Computed values

crystal, symmetry, functional, atomic volume [Å³ per atom]
LaEuO3, P3m1, r²SCAN, 15.4
ordered LuOI0.5Br0.5, P2/m, HSEsol, 21.5
LiSbS2, Pnma, r²SCAN, 22.4
Ba2FeSbO6, Fm-3m, r²SCAN, 13.3
LaTe3, Cmcm, rev-vdW-DF2, 32.1
TiGeTe3, Pnma, r2SCAN+D4, 29.6
Hf2TaPt3Sn3, I-4m2, GGA-PBE, 21.4
Zr2Pt2InBi, I-42d, GGA-PBE, 22.7